1. Ru [P63/mmc], ordered alloy with Sb on 1 of 16 Ru sites, neutral Ru15Sb cell of symmetry P-6m2, in tension along [0001], other stresses relaxed: r2SCAN (remark: run without spin, though a magnetic state lies lower at the highest stress) separation of the neighboring ruthenium atoms pulled apart most under tensile loading to 10% strain 2.987 Å, separation of the neighboring ruthenium atoms pulled apart most under tensile loading to 10.9% strain 3.019 Å, separation of the neighboring ruthenium atoms pulled apart most under tensile loading to 12.5% strain 3.081 Å